r2SCAN+rVV10 predicts that the reaction Si-C + H2O → Si-OH + H-C of one molecule with one Si-C bond in amorphous SiOCN with 11% H (modelled as Si40O40N18C10H14) (at one 1.88 Å bond picked as typical, with the attacked Si bonded to 2 O, 1 N and 1 C, and the leaving C to 4 Si at angles of 105°, 111° and 122° to the bond, with the molecule beside it, before it reacts) (remark: the glass is a bond-switching model) has an interatomic distance from the attacked Si center to the leaving-group C of 1.88 Å, a distance between the attacked Si and the O of the molecule of 3.66 Å, an O–H distance (O from the molecule, H the transferred atom) of 0.97 Å and an interatomic distance between the departing C and the migrating H of 3.91 Å.

r2SCAN+rVV10 gives the reaction Si-CH3 + NH3 → Si-NH2 + CH4 of one molecule with one Si-CH3 bond in Si27C18O45H54 model of porous organosilicate glass (SiCOH) with two methyls for every three silicon atoms (at one 1.84 Å bond picked for a low transition state and for a low product, with the attacked Si bonded to 3 O and 1 C, and the leaving C to 3 H and 1 Si at angles of 111°, 111° and 111° to the bond, with the molecule beside it, before it reacts) (remark: the glass is a bond-switching model) an interatomic distance from the attacked Si center to the leaving-group C of 1.84 Å, a distance between the attacked Si and the N of the molecule of 4.05 Å, a N–H distance (N from the molecule, H the transferred atom) of 1.02 Å and an interatomic distance between the departing C and the migrating H of 3.29 Å.